{"formula": "Mo2RuIr5Al4", "sg": "I4/mmm, no. 139", "case": "uniaxial strain ∥ [100]: -1.6%", "xc": "LDA", "computed band gap [eV]": 0.00}